DFT results

| compound | case | theory | remark | result |
|---|---|---|---|---|
| Si_2O≡Si dangling bond near the Si(001)/HfO$_2$ interface | 0.4 Å into the Si from interface 1, the upper (001) face of Si against HfO2, total charge 0, reaction: Si• + H2S → Si-SH + H | r2SCAN+rVV10 + transition-state theory with a kT/h prefactor | one path at one site in one model; the bonds that change differ from those named; the released atom ends up bonded, not free; not checked against measurements | log10 of the reverse-reaction rate per second with zero-point vibrational energy correction, 125 °C 8.7; log10 of the reverse-reaction rate per second with zero-point vibrational energy correction, 400 °C 10.6 |
| the reaction Ru(cyclo[C(CHCH3)CHCHCHCHCH])(chd)* → Ru(chd)* + cyclo[C(CHCH3)CHCHCHCHCH]* on Ru(0001) | chd: 1,3-cyclohexadiene | optB88-vdW//rev-vdW-DF2 | the same calculation in rev-vdW-DF2 missed its lab check; an adsorbate's ring lies on the surface, and has nearly left its metal; the barrier may be too low, as DFT didn't follow the whole path | energy barrier for the surface reaction from the adsorbed initial state 0.33 eV |
| amorphous 1:1:4 indium-gallium-zinc oxide | O atom (neighbours Zn at 1.92 Å (which has 4 O), Zn at 1.97 Å (4 O), Zn at 2.03 Å (3 O), Zn at 2.04 Å (4 O); 3.44 Å from the defect) at an O vacancy (charge 0; the missing O was bonded to 4 Zn; nearest metals Zn at 1.6 Å, Zn at 1.9 Å, Zn at 1.9 Å, Zn at 3.0 Å and In at 3.6 Å) | LAK with a full core hole on r2SCAN geometries | such values missed their lab check; a learned potential made the glass | E$_{onset}$(with defect) − E$_{onset}$(without defect) for the same atom's O K-edge absorption -0.22 eV; E$_{centroid}$(with defect) − E$_{centroid}$(without defect) for the same atom's O K-edge absorption -0.32 eV |
| zircon-type ZrSiO$_4$ | $\mathrm{W_{Zr}}$ defect | r2SCAN meta-GGA | the spin is unsure | number of unpaired electrons in the +2 charge state 0.0; number of unpaired electrons in the +1 charge state 1; number of unpaired electrons in the 0 charge state 2; number of unpaired electrons in the -1 charge state 1; local magnetic moment on the W atom in charge state +1, within its PAW sphere 0.86 μB; local magnetic moment on the W atom in charge state 0, within its PAW sphere 1.73 μB |
| unmodified aluminum (111) | ordered monolayer of the thiol C18H38S (R-SH → RS* + ½ H2, R = octadecyl), 4.15 molecules/nm², 2 per cell | BEEF-vdW on rev-vdW-DF2 geometries | not checked against measurements; a thicker slab binds a little more weakly | reaction energy per molecule relative to the uncoated surface and gas-phase molecules (negative = favorable) -2.17 eV |
| an O vacancy near the interface of Al2O3 on Si(001) | 0.5 Å into the amorphous Al2O3 from interface 2, the lower (001) face of Si against Al2O3, at a site bonded to 1 Al + 1 Si | HISS | one site in one model; includes a wider rearrangement of the stack; not converged with the cell's size; a lower structure may be missing; the same calculation in HSE06 missed its lab check | effective correlation energy U for defect charge q = +1 -1.41 eV |
| a 3-atom Sn cluster on bare RuO2(110) | lowest form found, unreacted with the surface | DFT (PBEsol) | the same calculation in r2SCAN+rVV10 missed its lab check; the slab's magnetism may be an artefact | energy gain per atom on clustering of isolated adatoms (positive if clustering is favorable) -0.04 eV; detachment energy of one atom to an isolated adatom -0.16 eV |
| reaction Ru(chd)* → Ru(cyclo[CH2CHCHCHCHCH])* + H* on Al/Ru-terminated RuAl(110) | chd: 1,3-cyclohexadiene | rev-vdW-DF2 | the barrier may be too low, as DFT didn't follow the whole path | C–H distance in the transition state, breaking bond 1.48 angstrom; imaginary frequency of the transition state (magnitude, rigid slab) 799 cm-1; transition-state net Bader charge of the adsorbate -0.10 e; change in forward activation energy on including zero-point energy -0.13 eV |
| gas-phase conversion of CrO$_2$Cl$_2$ to CrO$_2$(CH$_3$O)Cl via protonolysis by CH$_3$OH with release of HCl | - | transition-state theory with Eckart tunneling on ωB97M-V//ωB97X-D3(BJ) | this method missed its lab check on rates | log₁₀ of the second-order rate constant (cm³ molecule⁻¹ s⁻¹) in the infinite-pressure limit at 100 °C -22.7; log₁₀ of the second-order rate constant (cm³ molecule⁻¹ s⁻¹) in the infinite-pressure limit at 200 °C -20.9; log₁₀ of the second-order rate constant (cm³ molecule⁻¹ s⁻¹) in the infinite-pressure limit at 300 °C -19.7; log₁₀ of the second-order rate constant (cm³ molecule⁻¹ s⁻¹) in the infinite-pressure limit at 400 °C -18.8 |
| bare AlN(10-10) | F atom (in F4Mo; bonded to Mo) of reacted MoF6 (split into F4Mo (on Al and N) and 2 × F (on Al)), coverage 1.08 per nm² | PBEsol ΔSCF on r2SCAN+rVV10 geometries | not checked against measurements; other products may be lower; less sure, as electrons probably drifted into a level that the hole pulls down | E$_B$(F 1s) − E$_B$(F 1s, F bonded to Mo in MoF$_6$ gas) -3.39 eV |
| Cu at the coincidence interface of Ir(111) with N-terminated wurtzite AlN(000-1) | one solute atom per 0.77 nm², matched at 4:3 surface cells, rotated by 30°, AlN strained by 1% and 1% | DFT (PBEsol) | not checked against measurements; an idealized interface, with no sites tried inside the AlN | energy change on moving the solute from a substitutional site in bulk Ir to the most stable segregation site -0.78 eV |
| amorphous In-Ga-Zn oxide (In:Ga:Zn = 1:1:2) | In atom (bonded to 6 O; 3.72 Å from the defect) at an O vacancy holding two H (charge 0; as two H on metals; the missing O was bonded to 1 In, 1 Ga and 2 Zn; nearest metals In at 2.1 Å, Zn at 2.1 Å, Zn at 2.1 Å, Ga at 2.5 Å and Zn at 3.4 Å) | r2SCAN meta-GGA | not checked against measurements; a learned potential made the glass; with the core hole its sign may differ | In 1s BE shift (initial state only) vs. mean In BE of the defect-free film -0.14 eV; initial-state ΔBE(In 1s) vs. the same atom without the defect 0.01 eV |